Simulation summary

According to HSE06 hybrid DFT, MnRu4Pb3 (space group I4/mmm) (-0.8% biaxial strain in the (001) plane) has a near-Fermi-level density of states (DOS, window half-width ≈ 0.4 eV) of 0.366 states/eV per atom and a largest local spin magnetic moment μ_spin of 4.357 μB. At the r2SCAN meta-GGA level, Au3Ag6Sn2Bi (space group P3m1) (on the lattice of Ni3Ag6Sn2Bi) shows a near-Fermi-level density of states (DOS, window half-width ≈ 0.4 eV) of 0.277 states/eV per atom. At the r2SCAN meta-GGA level, rhombohedral ScCu3AlO6 (space group R3m) shows a near-Fermi-level density of states (DOS, window half-width ≈ 0.4 eV) of 0.421 states/eV per atom, a spin polarisation near the Fermi level of -80.32 % and a largest local spin magnetic moment μ_spin of 0.673 μB. At the vdW-DF-cx level, tetragonal PdGa5 (space group I4/mcm) (strained +6.75% in shear between [110] and [001]) shows a near-Fermi-level density of states (DOS, window half-width ≈ 0.4 eV) of 0.278 states/eV per atom. According to r2SCAN meta-GGA, orthorhombic Ag3TeSe4 (space group Cmmm) ([001] axis strained uniaxially by +0.5%) (remark: doubtful) has a near-Fermi-level density of states (DOS, window half-width ≈ 0.4 eV) of 0.442 states/eV per atom. At the r2SCAN+rVV10 level, tetragonal Ta2Co5NiAl4 (space group I4/mmm) shows a near-Fermi-level density of states (DOS, window half-width ≈ 0.4 eV) of 0.522 states/eV per atom. At the DFT (PBEsol) level, orthorhombic Fe2AlGe (space group Fmm2) (ISPIN = 1) shows a near-Fermi-level density of states (DOS, window half-width ≈ 0.4 eV) of 0.903 states/eV per atom and a ΔE relative to the FM-initialized calculation of 0.17 meV per Fe atom. According to BLYP, hexagonal CrAu3 (space group P6_3/mmc) (parallel spin configuration) has a near-Fermi-level density of states (DOS, window half-width ≈ 0.4 eV) of 0.522 states/eV per atom, a spin polarisation near the Fermi level of 27.27 % and a largest local spin magnetic moment μ_spin of 3.919 μB.